Computed values

At the r²SCAN ΔSCF level, Zr on Ga's site in InGaZnO4 [P2/m] (Ga and Zn ordered in rows, charge +1, atom: O with 1 Ga at 1.90 Å, 1 Zr at 2.00 Å and 2 Zn at 2.00 to 2.44 Å, 2.0 Å from the defect) (remark: such values missed their lab check) shows a core-level O 1s binding-energy shift (relative to the same site in the perfect crystal) of 0.47 eV, a core-level O 1s binding-energy shift (relative to the mean over O's sites in the perfect crystal) of 0.74 eV, an initial-state part of the O 1s shift (relative to the same site in the perfect crystal) of 0.52 eV and a final-state (screening) part of the O 1s shift (relative to the same site in the perfect crystal) of -0.05 eV. At the HSE06 ΔSCF on r²SCAN geometries level, Zr on Si's site next to interstitial Li in α-quartz SiO2 [P3221] (charge +1, atom: O with 1 Si at 1.63 Å, 1 Li at 1.97 Å and 1 Zr at 1.99 Å, 2.0 Å from the defect) (remark: such values missed their lab check) shows a core-level O 1s binding-energy shift (relative to the perfect crystal) of 0.43 eV.